Q: What does r2SCAN give for an O atom (bonded to 1 Ga and 3 Zn; 2.52 Å from the defect) at an O vacancy with one H 4.2 Å away (charge -1; as H on metal; the missing O was bonded to 1 Ga and 3 Zn; the metals nearest to the vacant site are Zn at 1.4 Å, Zn at 1.4 Å, Zn at 1.6 Å, Zn at 3.4 Å and Zn at 3.4 Å) in amorphous In-Ga-Zn oxide (In:Ga:Zn = 1:3:6) (remark: such values missed their lab check; a learned potential made the glass; metals trap two of the electrons, and in HSE06 such forms are almost never as stable as charge +1; the sign means little, as η is near 1)?
A: The ¹⁷O quadrupole coupling constant (C_Q) is 3.31 MHz and the EFG asymmetry parameter η is 0.97.

Q: What does rev-vdW-DF2//r²SCAN+rVV10 give for the etch step (*N)2(*NH)SiCl + H2O(g) → (*N)2(*NH)Si(OH) + HCl(g) (H2O replacing Cl) on β-Si3N4(0001) slab capped with 6.0 NH2/nm² and 6.0 NH/nm² (1.50 nm² cell) (remark: not checked against measurements; a better way to the gas may need less)?
A: The desorption energy E_des of the volatile product is 0.24 eV.

Task: estimate the DD-PBE0 result for O-site vacancy in 5:1 In:Sc amorphous oxide (cation atomic ratio) (mean over sites) (remark: a learned potential made the glass; not checked against measurements).
Answer: lowest one-hop vacancy diffusion barrier, q = +2 0.62 eV

Q: What does ωB97M-V//ωB97X-D3(BJ) give for the ligand redistribution Al(CH3)2Cl(g) + SiH2I2(g) → Al(CH3)ClI(g) + SiH2ICH3(g) (remark: not checked against measurements)?
A: The enthalpic barrier at 298 K from infinitely separated reactants along the singlet reaction path is 81.8 kJ mol⁻¹.

Task: estimate the rev-vdW-DF2 result for the band of the Al-O stretch of OH bonded to two Al and Ru (2 modes per cell) at the reacting site after the step Ru(dmbd)(CO)3 → Ru(dmbd)(CO)2* + CO (dmbd = 2,3-dimethylbutadiene) on hydroxylated α-Al2O3(0001) (15.3 bridging OH/nm²) (1.4 nm² cell) (remark: not checked against measurements; the product may have lower forms).
Answer: IR intensity per cell with the field normal to the surface 43 km/mol

Q: What does harmonic transition-state theory on r²SCAN+rVV10//rev-vdW-DF2 give for adsorbed SiCHCH2 → adsorbed CH2CH + adsorbed Si on η2-CuAl(001) with Al/Cu termination, lattice axes labelled so that b < c < a (remark: the same calculation in rev-vdW-DF2 missed its lab check on barriers)?
A: The log10 of the forward rate coefficient in s⁻¹ at 200 °C is 7.0, the log10 of the forward rate coefficient in s⁻¹ at 300 °C is 8.1, the log10 of the forward rate coefficient in s⁻¹ at 400 °C is 8.9 and the log10 of the reverse reaction rate per site in s⁻¹ at unit coverages and 300 °C is 7.8.

Q: What does PBEsol ΔSCF on r²SCAN geometries give for the N-vacancy pair (N_O–V_O) in zirconium silicate (space group I4_1/amd) (charge +3, atom: Zr with 6 O at 2.04 to 2.32 Å and 1 N at 2.38 Å, 2.4 Å from the defect) (remark: such values missed their lab check, which had only other elements)?
A: The ΔBE(Zr 3d) vs. defect-free bulk is 0.91 eV.

Task: estimate the PBEsol on HSE06 geometries result for As on N's site next to Fe on Ga's site in wurtzite GaN (space group P63mc) (charge 0, spin 5/2, about C3v symmetry, nucleus: Ga with 4 N at 1.93 to 1.97 Å, 2.89 Å from the atom with the most spin, mean of 3 alike) (remark: the isotropic part lacks core polarization).
Answer: Fermi contact term for ⁶⁹Ga 7.91 MHz and axial hyperfine coupling constant b of ⁶⁹Ga (with A∥ = a + 2b) 0.95 MHz